Calculated properties

| crystal | symmetry | system | theory | nearest-neighbour distance dNN of Al (neighbour: Se), charge +1 [angstrom] | displacement of Al from the lattice site in charge state +1 [angstrom] |
|---|---|---|---|---|---|
| rock-salt lead selenide | Fm3̄m | Al_Pb center | r²SCAN+rVV10 | 2.42 | 0.66 |